DFT results

Ce3SnO8 (Pm-3m)
functional: optPBE-vdW
remark: doubtful: the cell and its end members may not have kept one structure
energy of mixing from CeO2 and SnO2 in the Fm-3m structure: 80.73 meV/atom